Calculated properties

HfOTe (P3m1, No. 156) | r2SCAN+rVV10 (remark: doubtful: the average over energy may be far from the value at the Fermi level itself, and can even change the other way) | N(E) within ~0.4 eV of EF: 0.328 states/eV per atom
AgGaO2 (P3m1), (11-20) surface, 6.3 Å film | DFT-PBEsol | conduction band minimum below the vacuum level: 5.32 eV
CaF2 (Pnma), (010) surface, 7.3 Å film | PBE+D3(BJ) | valence band maximum below the vacuum level: 7.97 eV [experimental value: CaF2 (Fm-3m): ionisation energy 11.96 eV (printed as work function, counted from valence band top)]
NbWS₂Se₂ (P3m1, No. 156), neutral Se vacancy (next to 3 W), calculated in a cell of 24 atoms | PBE+D3(BJ) | average nearest-neighbor outward relaxation at the defect site: -0.055 Å | maximum displacement of a host atom from its unrelaxed position: 0.067 Å
Mg₂H₄MoWO₁₀ (P1, No. 1) | PET-OMAD-S (machine-learned potential) | G_Hill: 29.03 GPa | E_Hill: 74.10 GPa | maximum zone-centre phonon frequency ω_max of the modelled cell: 3458 cm-1 | excess enthalpy over a mechanical mixture of P-1 MgH₂MoO₅ and P-1 MgH₂WO₅: 0.007 meV/atom | Poisson's ratio (Voigt–Reuss–Hill average): 0.276 | polycrystalline P-wave velocity: 4.941 km s⁻¹
Ag₂Cu₃NiSn₂ (Amm2, No. 38), substitutional Bi impurity at the Sn site (site 1 of 2), with 25% bismuth | DFT (r2SCAN) | N(E) within ~0.4 eV of EF: 0.363 states/eV per atom
ZrSnS₄ (P2/m, No. 10), 2D form, 1 ML | rev-vdW-DF2 | cleavage energy Ecl: 0.35 J/m2
β-Co, (111) slab, film thickness 12.0 Å | DFT-PBEsol | net spin moment: 1.68 μ_B/atom